DFT results

PtVGeSi [Pm], -3% biaxial strain in the (001) plane by PET-OMat-S (machine-learned potential) => energy relative to the unstrained structure 18.37 meV per atom, ⟨σ∥⟩ (tension positive) -6.606 GPa
Hf₂SnSiO₈ [I4̄m2, no. 119], biaxially strained by +2% in the (001) plane by MACE-MPA-0 (machine-learned potential) => energy relative to the unstrained structure 9.485 meV per atom, ⟨σ∥⟩ (tension positive) 5.945 GPa
GaAlO3 [Cm], -2% biaxial strain in the (100) plane by SevenNet-l3i5 (machine-learned potential) => energy relative to the unstrained structure 6.943 meV per atom, ⟨σ∥⟩ (tension positive) -5.488 GPa
TiSn₃S₈ [R3̄m, no. 166], +2% [11̄00] uniaxial strain by SevenNet-l3i5 (machine-learned potential) => energy relative to the unstrained structure 1.473 meV per atom, σ (uniaxial, tension positive) 0.997 GPa
ordered Zr₀.₂₅Ti₀.₇₅O₂ [P4̄m2, no. 115], +2.4% biaxial strain in (001), no Poisson relaxation by PBE => energy relative to the unstrained structure 17.28 meV per atom, ⟨σ∥⟩ (tension positive) 9.113 GPa
ditantalum pentoxide [Cmmm, no. 65], +2.4% biaxial strain in (010), no Poisson relaxation by PET-MAD-S 1.6 (machine-learned potential) => energy relative to the unstrained structure 26.51 meV per atom, ⟨σ∥⟩ (tension positive) 12.05 GPa
calcium carbonate [Pnma, no. 62], biaxially strained by +1.6% in the (001) plane by PBE => energy relative to the unstrained structure 1.550 meV per atom, ⟨σ∥⟩ (tension positive) 1.308 GPa
titanium orthosilicate [Cmmm, no. 65], +2% biaxial strain in (001), no Poisson relaxation by r²SCAN => energy relative to the unstrained structure 11.32 meV per atom, ⟨σ∥⟩ (tension positive) 10.05 GPa
MgCdHg₂Te₄ [Pmm2, no. 25], +0.75% [001] uniaxial strain by r²SCAN => energy relative to the unstrained structure 0.130 meV per atom, σ (uniaxial, tension positive) 0.174 GPa
Sn₄S₂SeTe [C2/m, no. 12], biaxially strained by -0.5% in the (100) plane by PBE => energy relative to the unstrained structure 0.310 meV per atom, ⟨σ∥⟩ (tension positive) -0.359 GPa
ordered Sn₀.₂₅Si₀.₇₅C [Amm2, no. 38], +3% [001] uniaxial strain by PBE => energy relative to the unstrained structure 8.456 meV per atom, σ (uniaxial, tension positive) 7.894 GPa
Mg₂ZnO₃ [C2/m, no. 12], biaxially strained by -2% in the (001) plane by rigid-ion Morse (force field) => energy relative to the unstrained structure 8.616 meV per atom, ⟨σ∥⟩ (tension positive) -7.664 GPa
Mg₃MnO₄ [Pm3̄m, no. 221], biaxially strained by +2% in the (001) plane by rigid-ion Morse (force field) => energy relative to the unstrained structure 6.876 meV per atom, ⟨σ∥⟩ (tension positive) 5.298 GPa
K4ZnBiAs [R3m], +0.5% biaxial strain in the (10-10) plane by PBE => energy relative to the unstrained structure 0.188 meV per atom, ⟨σ∥⟩ (tension positive) 0.144 GPa
TaP [I41md], -1.6% uniaxial strain along [100] by r²SCAN => energy relative to the unstrained structure 3.478 meV per atom, σ (uniaxial, tension positive) -4.567 GPa
wurtzite carborundum, +3% biaxial strain in (0001), no Poisson relaxation by EDIP (force field) => energy relative to the unstrained structure 32.47 meV per atom, ⟨σ∥⟩ (tension positive) 16.12 GPa
InBNP [P3m1, no. 156], biaxially strained by -2.4% in the (0001) plane by PBE+D3 => energy relative to the unstrained structure 15.51 meV per atom, ⟨σ∥⟩ (tension positive) -7.774 GPa
zinc tin trioxide [R32, no. 155], biaxially strained by -1% in the (0001) plane by PBEsol => energy relative to the unstrained structure 2.554 meV per atom, ⟨σ∥⟩ (tension positive) -3.341 GPa
tungstia [Pm3̄m, no. 221], biaxially strained by -2% in the (001) plane by PBE => energy relative to the unstrained structure 26.15 meV per atom, ⟨σ∥⟩ (tension positive) -14.83 GPa
Fe₃RhCo₂ [Pmma, no. 51], -0.8% [001] uniaxial strain by MACE-MPA-0 (machine-learned potential) => energy relative to the unstrained structure 0.369 meV per atom, σ (uniaxial, tension positive) -1.201 GPa
CoNiCu [Cm, no. 8], -3% [010] uniaxial strain by MACE-MPA-0 (machine-learned potential) => energy relative to the unstrained structure 7.258 meV per atom, σ (uniaxial, tension positive) -7.360 GPa
ZrTiSn₂S₈, nanosheet, in-plane strain: +3%, biaxial by LDA => energy relative to the unstrained structure 16.97 meV per atom, average in-plane stress (tensile positive) 2.287 N/m
In₃GaAl₂N₆ [P3m1, no. 156], biaxially strained by +0.5% in the (101̄0) plane by r²SCAN => energy relative to the unstrained structure 0.514 meV per atom, ⟨σ∥⟩ (tension positive) 1.540 GPa
R8 Si [R-3], +1% uniaxial strain along [0001], other dimensions held by SCC-DFTB (tight binding) => energy relative to the unstrained structure 0.853 meV per atom, σ (uniaxial, tension positive) 1.470 GPa
NiSiN₂ [P3m1, no. 156], sheared by +1.5% between the [112̄0] and [0001] axes by PBE (remark: doubtful: it includes the strain energy of another functional's geometry) => energy relative to the unstrained structure 0.543 meV per atom
strontium orthovanadate [R3̄m, no. 166], under uniaxial strain of +2.4% in the [0001] direction, other dimensions fixed by PBEsol => energy relative to the unstrained structure 4.571 meV per atom, σ (uniaxial, tension positive) 4.565 GPa
HfTaNbN3 [Imm2], +1.2% uniaxial strain along [001] by PET-OMat-S (machine-learned potential) => energy relative to the unstrained structure 1.395 meV per atom, σ (uniaxial, tension positive) 3.179 GPa
hafnium(IV) chloride [P2/c, no. 13], -1% [001] uniaxial strain by PBE+D3(BJ) => energy relative to the unstrained structure 0.370 meV per atom, σ (uniaxial, tension positive) -0.349 GPa
FeCoPdNi [Pmmm], +1.5% biaxial strain in the (100) plane by CHGNet 0.3.0 (machine-learned potential) => energy relative to the unstrained structure 1.062 meV per atom, ⟨σ∥⟩ (tension positive) 0.836 GPa
cubic germanium(II) telluride, biaxially strained by +1.5% in the (001) plane by PBE (remark: doubtful) => energy relative to the unstrained structure 5.319 meV per atom
MgAlSe₂I [P2/m, no. 10], sheared by +5.4% between the [001] and [010] axes by PBE+D3(BJ) => energy relative to the unstrained structure 2.901 meV per atom, shear stress 0.657 GPa
SrPd2As2 [I4/mmm], +2% biaxial strain in the (001) plane by PBEsol => energy relative to the unstrained structure 5.273 meV per atom, ⟨σ∥⟩ (tension positive) 2.359 GPa